Simulation summary

We ran vdW-DF2 on the (001) surface of Zr6NO2 in Pnnm (4.9 Å film) (remark: doubtful: it includes the strain energy of another functional's geometry) and found that its surface energy is 1.48 J/m².
When a (100) slab of CoMn in Pmma (t_film = 7.8 Å) is calculated with DFT-PBEsol, the mean distance to the nearest neighbour is 2.318 Å, the distance between the film's outermost nuclei is 5.751 Å and the shortest distance between two atoms is 2.295 Å.
When a (110) slab of AlRuNbMg in F-43m (t_film = 17.7 Å) is calculated with HISS, the computed band gap is 0.00 eV.
When a V_Hf⁰ center (site 3 of 3) in NbTa₄Hf₃C₈ in Cm (pure-element reservoirs, 48-atom supercell) is calculated with DFT-HSE06 (remark: doubtful: it includes the strain energy of another functional's geometry), the formation energy is 6.63 eV.
We ran DFT-PBEsol on Ni₂Pt₃Ir₅ in Cm and found that its magnetic moment is 0.05 μB per atom.
When Sn substituting for In (site 2 of 3) in In5GaN6 in P2 (1 in 10) is calculated with DFT-HSE06 (remark: doubtful: it includes the strain energy of another functional's geometry), the substitution energy is 0.75 eV.
We ran DFT-PBEsol on a V_O⁰ center (5-fold site) in Dion–Jacobson phase Nb₃Sr₂CsO₁₀ (pure-element reservoirs, 32-atom supercell) and found that its formation energy is 5.02 eV.
We ran HISS on Ni₃Pd₄Co in P3m1 and found that its density of states within about 0.2 eV of the Fermi level is 0.391 states/eV per atom, its spin polarisation near the Fermi level is -52.13 % and its largest spin moment on one atom is 1.963 μB.
We ran r²SCAN+D3(BJ) on Li3RuO4 in P2/c and found that its largest spin moment on one atom is 1.627 μB.
We ran DFT-r2SCAN on a V_Cd⁰ center in GaInCdO₄ in Cm (pure-element reservoirs, 28-atom supercell) and found that its formation energy is 5.35 eV.
We ran PBE0 on Si substituting for S (site 7 of 7) in Ag4CdGe2S7 in Cc (1 in 14) and found that its computed widest gap near the Fermi level is 2.172 eV and its computed gap between filled and empty levels is 2.172 eV.
When a (11-20) slab of SnAlMn₄C₂ in P-6m2 (t_film = 7.3 Å) is calculated with HISS (remark: not the ground state), the computed band gap is 0.00 eV.
When Nb₂CaO₆ in C2/m is calculated with DFT-PBEsol, the shear modulus (Hill average) is 49.65 GPa, the Young's modulus (Hill average) is 127.8 GPa, the Poisson's ratio (Hill average) is 0.287, the longitudinal speed of sound in a polycrystal is 6.177 km/s and the transverse speed of sound in a polycrystal is 3.376 km/s.
We ran DFT-PBEsol on B1 CrN (remark: not the ground state) and found that its lattice constant a is 4.048 Å. In experiments on it, a = 4.16 Å (carlsbergite).
We ran WC on a (11-20) slab of Ga₃B₂NP₄ in R3m (t_film = 6.9 Å) and found that its electron affinity is 4.35 eV.
When a (100) slab of InNa₄Br₅ in I4/m (t_film = 19.2 Å) is calculated with DFT (LDA), the ionization energy is 4.73 eV.
When Au₂La₃Si₄ in C2/m is calculated with PET-MAD-S 1.6 (machine-learned potential) (remark: without LO-TO splitting), the highest zone-center phonon is 361 cm⁻¹.
When SrLa2ZrO6 in R3 is calculated with PBE0, the computed widest gap near the Fermi level is 6.446 eV and the computed gap between filled and empty levels is 6.446 eV.
When a W_Ca center in Bi₄Ti₃Ca in Fmmm (1-in-4 replacement) is calculated with DFT-r2SCAN, the lattice constant a is 5.929 Å, the lattice constant b is 10.35 Å, the lattice constant c is 25.50 Å, the mean distance from the doped site to its 17 nearest neighbours is 3.690 Å and the change in volume per atom is 0.219 %.
We ran DFT-r2SCAN on a (100) slab of Ga₂In₃Sb₅ in I-4m2 (t_film = 6.7 Å) and found that its electron affinity is 4.49 eV.
When InAl3As3P in Pm is calculated with DFT-r2SCAN, the shear modulus (Hill average) is 42.13 GPa, the Young's modulus (Hill average) is 106.4 GPa, the energy of mixing from InAl3As4 and InAl3P4 in the Pmm2 structure is 3.492 meV/atom, the Poisson's ratio (Hill average) is 0.263, the Vickers hardness (empirical estimate) is 6.362 GPa and the longitudinal speed of sound in a polycrystal is 5.724 km/s.
We ran DFT-PBEsol on a Ga_S⁰ center (5-fold site) in Bi₃GaAg₃S₈ in R-3m (simulation box of 30 atoms) and found that its density of states within about 0.4 eV of the Fermi level is 0.173 states/eV per atom.
We ran PET-MAD-S 1.6 (machine-learned potential) on Cd substituting for Sc in ScCuZrSe4 in Imma (1 in 4) and found that its substitution energy is 3.80 eV.
We ran DFT-r2SCAN on a Si_N center (site 3 of 6) in AlScN₂ in Pm (1-in-12 replacement) and found that its substitution energy is 8.35 eV.
We ran rVV10 on AlGaSe₃ in Cmc2₁ and found that its lowest optical phonon at the zone centre (negative if imaginary) is 44.34 cm⁻¹.
When a (10-10) slab of In₆PtSr₂ in P-3m1 (t_film = 17.1 Å) is calculated with DFT-HSE06, the computed band gap is 0.00 eV.
We ran rev-vdW-DF2 on a nanosheet of MoW₂S₆ in Cm (2L) and found that its cleavage energy is 0.38 J/m².
We ran DFT-r2SCAN on Sn substituting for Ga in GaAl2AsSb2 in I-4m2 (1 in 5) and found that its substitution energy is 1.43 eV.
We ran TM on Al₂GaInO₆ in C2/c (remark: doubtful: it includes the strain energy of another functional's geometry) and found that its formation energy is -2.38 eV per atom.
When a (11-20) slab of GaZnRu₂Sc₄ in R-3m (t_film = 11.4 Å) is calculated with DFT-r2SCAN, the density of states within about 0.2 eV of the Fermi level is 0.694 states/eV per atom.
When a neutral Sn vacancy (4-fold site) in BaSn4Sb2 in R-3m (28-atom cell, from the pure elements) is calculated with DFT-PBEsol (remark: doubtful), the formation energy is -0.03 eV.
When a (11-20) slab of Al₂B₃P₄As in R3m (t_film = 6.9 Å) is calculated with DFT (LDA), the ionization energy is 5.58 eV.